WMoSe4 (P-6m2), Sb substituting for W, 1 in 4 by r²SCAN+D3(BJ) => computed E_LUMO − E_HOMO 0.000 eV
InGaAl2N4 (Pm, #6), magnesium atom occupying a gallium lattice site (MgGa), site fraction 1/4 by DFT-PBE (remark: doubtful) => net μ_spin per cell 0.303 μB, highest spin moment of any atom 0.023 μB
Li16Nb2N8O (R-3) by DFT-PBEsol (remark: doubtful: it includes the strain energy of another functional's geometry) => enthalpy of formation -1.08 eV per atom
PbCd4S5 (C2/m, #12), (010) surface, 7.8 Å slab by WC => computed VBM–CBM gap 0.82 eV
Cd4TeSe3 (Pm-3m, #221) by PET-OMat-S (machine-learned potential) (remark: doubtful: the cell and its end members may not have kept one structure) => enthalpy of mixing ΔH_mix from the Fm-3m end members CdTe and CdSe 26.61 meV per atom
In2SbBi (P4mm, #99), tin atom occupying an antimony lattice site (SnSb), doped with 12.5% tin by DFT-PBE => lattice constant a 4.929 Å, lattice parameter c 4.936 Å, ⟨d⟩ from the doped site to its 4 NNs 3.188 Å, relative change in mean atomic volume -0.481 %
Ga5AlAs6 (P3m1, #156), neutral interstitial aluminum (Al_i), simulation box of 36 atoms by DFT-PBEsol => computed largest energy gap near the Fermi level 0.620 eV, computed E_LUMO − E_HOMO 0.000 eV
InGaNSb (R3m, #160) by DFT-PBEsol => lattice constant a 3.870 Å, lattice parameter c 19.76 Å, calculated density 6.227 g/cc, mean nearest-neighbor separation 2.181 Å, shortest interatomic distance 1.931 Å
Sr8GaHg7 (Fd-3m, #227), distant dopant pair by PW91 => electronic density of states near the Fermi level (within about 0.4 eV) 0.658 states/eV per atom
AgSb2AlSe5 (P3m1, #156), sheet, 1 ML by rev-vdW-DF2 => enthalpy of formation -0.31 eV per atom
B1 ScN, zirconium atom occupying a scandium lattice site (ZrSc), site fraction 1/16 by DFT-PBE => energy of substitution -0.36 eV
Sc2Ni2SnTe (R3m, #160) by DFT-PBEsol => lattice constant a 4.281 Å, lattice parameter c 20.96 Å, calculated density 6.792 g/cc, mean nearest-neighbor separation 2.583 Å, shortest interatomic distance 2.536 Å
Ga2AlPAs2 (Cm, #8), (010) surface, 5.9 Å slab by DFT-PBEsol => surface energy σ 0.83 J/m^2
CaSn (Cmcm), (010) surface, 16.9 Å film by DFT (LDA) => mean nearest-neighbor separation 3.035 Å, vertical distance between the film's topmost and bottommost nuclei 14.09 Å, shortest interatomic distance 2.881 Å
FePd (R-3m, #166), (10-10) surface, 3.9 Å slab by DFT-PBE => net spin moment 1.72 μB/atom
ZrTa5C6 (P-3m1, #164), neutral zirconium vacancy (VZr), 48-atom supercell, referenced to the pure elements by r²SCAN+D3(BJ) => formation energy E_f 6.14 eV